First-principles data

When the transition state of the gas-phase ligand exchange Co(CH2CHCH2)(CO)3 + SiH(CH3)3 → CoH(CO)3 + Si(CH2CHCH2)(CH3)3 (singlet path) is calculated with ωB97X-D3(BJ), the breaking Co–C bond length is 2.18 Å, the MBO of the breaking Co–C bond is 0.45, the breaking Si–H bond length is 2.90 Å, the MBO of the breaking Si–H bond is 0.00, the length of the forming Co–H bond is 1.47 Å and the Mayer bond order (MBO) of the Co–H bond being formed is 0.75.
We ran ωB97X-V on the Co(CH2CHCH2)(CO)3 + SiCl4 → CoCl(CO)3 + SiCl3CH2CHCH2 TS (ligand exchange, gas phase) (singlet path, step 2 of 2) and found that its cobalt–carbon distance for the bond that the reaction cleaves is 2.31 Å, its Co-C Mayer bond order (bond broken by the reaction) is 0.36, its silicon–chlorine distance for the bond that the reaction cleaves is 3.12 Å, its Si-Cl Mayer bond order (bond broken by the reaction) is 0.09, its Co–Cl separation for the bond created by the reaction is 2.24 Å and its Mayer bond order of the Co–Cl bond formed in the reaction is 0.92.